Formula  Space group  System  Theory  Remark  a_iso(¹⁷O) [MHz]  A_dip(¹⁷O) (A∥ = A_iso + 2A_dip) [MHz]
quartz (silicon(IV) oxide)  P3_221, No. 154  Al_Si–F_i, charge +1, spin 1/2, about C1 symmetry, nucleus: O with 1 Si at 1.66 Å and 1 Al at 1.74 Å, with the most spin  r2SCAN on HSE06 geometries  a lower, rearranged state exists; HSE06, which gave the structure, may spread the hole too far; in a test radical the isotropic part was over 25% off the all-electron value  -45.2  -62.3